Simulation summary

C15b MgYNi4, neutral nickel-on-yttrium antisite (NiY), 24-atom cell by rVV10 => electronic DOS in a window of about ±0.4 eV centered on the Fermi energy 1.106 states/eV per atom
BaAgBi (P-6m2), (11-20) surface, 12.2 Å film by LDA => electronic DOS in a window of about ±0.2 eV centered on the Fermi energy 0.162 states/eV per atom